Calculated properties

tetragonal barium titanate in P4mm, Al_Ti defect, Δμ_i = 0 for all elements, relative to the elemental phases by r2SCAN with HSE06 band edges (remark: the perfect host is probably unstable at 0 K; not checked against measurements) → formation energy with Fermi level in mid gap 2.42 eV, most stable charge with Fermi level in mid gap -1 e
cubic diamond (carbon), Ca_C defect, Δμ_i = 0 for all elements, relative to the elemental phases by HSE (remark: not checked against measurements) → formation energy with Fermi level in mid gap 16.43 eV, most stable charge with Fermi level in mid gap -1 e, formation energy with Fermi level at valence band top (charge +2) 14.25 eV, formation energy with Fermi level at valence band top (charge +1) 15.10 eV, formation energy with Fermi level at valence band top (charge 0) 16.70 eV, formation energy with Fermi level at valence band top (charge -1) 19.08 eV
C40 molybdenum disilicide, Br_Si defect, Δμ_i = 0 for all elements, relative to the elemental phases by rev-vdW-DF2 with HSE06 band edges (remark: an unsure finite-size correction; not checked against measurements) → formation energy with Fermi level in mid gap 5.30 eV, most stable charge with Fermi level in mid gap -1 e
C-type scandium oxide, As_Sc defect, 8a site, 6-fold coordinated by O, average neighbour distance 2.12 Å, with elemental reservoirs by HSE (remark: a hybrid suits this metal reservoir poorly; not checked against measurements) → formation energy with Fermi level in mid gap 7.47 eV, most stable charge with Fermi level in mid gap 2 e, formation energy with Fermi level at valence band top (charge +2) 1.75 eV, formation energy with Fermi level at valence band top (charge 0) 7.77 eV
B-niobium pentoxide, Gd_Nb defect, Δμ_i = 0 for all elements, relative to the elemental phases by r2SCAN with HSE06 band edges (remark: the guest's 4f shell is frozen; not checked against measurements) → formation energy with Fermi level in mid gap 1.43 eV, most stable charge with Fermi level in mid gap -2 e
gamma-InSe in R3m, interstitial Cl, with the pure elements as reservoirs by HSE (remark: a lower state may be missing; not checked against measurements) → formation energy with Fermi level in mid gap -0.78 eV, most stable charge with Fermi level in mid gap 1 e, formation energy with Fermi level at valence band top (charge +1) -1.36 eV, formation energy with Fermi level at valence band top (charge -1) 0.82 eV
monoclinic HfO2 in P21/c, interstitial Mn, in the growth that favours it most, with chemical potentials relative to the elements of 0 eV for Mn by r2SCAN with HSE06 band edges (remark: a lower state may be missing; not checked against measurements) → formation energy with Fermi level in mid gap 1.25 eV
zinc-blende InAs in F-43m, Br on As's site, with the pure elements as reservoirs by r2SCAN+rVV10 with HSE06 band edges (remark: not checked against measurements) → formation energy with Fermi level in mid gap -0.40 eV, most stable charge with Fermi level in mid gap 2 e
rhombohedral antimony telluride, Mg_Sb defect, Δμ_i = 0 for all elements, relative to the elemental phases by HSE (remark: an unsure finite-size correction; not checked against measurements) → formation energy with Fermi level in mid gap -1.93 eV, most stable charge with Fermi level in mid gap -1 e, formation energy with Fermi level at valence band top (charge -1) -1.71 eV
ordered GeSe₀.₇₅S₀.₂₅ in P1̄, C_Se defect, ordered alloy, Wyckoff site 2i with 3 Ge neighbors at an average distance of 2.57 Å, chemical potentials of the pure elements by rev-vdW-DF2 with HSE06 band edges (remark: not checked against measurements) → formation energy with Fermi level in mid gap 3.26 eV, most stable charge with Fermi level in mid gap -2 e
ordered In₀.₇₅Al₀.₂₅As in P4̄3m, Ta_In defect, ordered compound, μ_i set to the pure elements by r2SCAN+rVV10 with HSE06 band edges (remark: not checked against measurements) → formation energy with Fermi level in mid gap 1.72 eV, most stable charge with Fermi level in mid gap 1 e
m-zirconia, Sb_Zr defect, Δμ_i = 0 for all elements, relative to the elemental phases by r2SCAN with HSE06 band edges (remark: not checked against measurements) → formation energy with Fermi level in mid gap 7.27 eV, most stable charge with Fermi level in mid gap 1 e
zinc oxide (ZnO), Kᵢ defect, Δμ_i = 0 for all elements, relative to the elemental phases by HSE (remark: a lower state may be missing; not checked against measurements) → formation energy with Fermi level in mid gap 2.33 eV, most stable charge with Fermi level in mid gap 1 e, formation energy with Fermi level at valence band top (charge +1) 1.06 eV
zinc-blende GaAs in F-43m, Y on Ga's site, with the pure elements as reservoirs by r2SCAN with HSE06 band edges (remark: not checked against measurements) → formation energy with Fermi level in mid gap -0.34 eV, most stable charge with Fermi level in mid gap 0.00 e
cubic strontium titanate, Niᵢ defect, Δμ_i = 0 for all elements, relative to the elemental phases by r2SCAN with HSE06 band edges (remark: a lower state may be missing; not checked against measurements) → formation energy with Fermi level in mid gap 1.22 eV, most stable charge with Fermi level in mid gap 2 e
arsenic triselenide (As₂Se₃) in C2/m, C_As defect, 4i Wyckoff site, 3 Se neighbours, mean distance 2.47 Å, chemical potentials set to the elemental phases by rev-vdW-DF2 with HSE06 band edges (remark: not checked against measurements) → formation energy with Fermi level in mid gap 3.08 eV, most stable charge with Fermi level in mid gap 1 e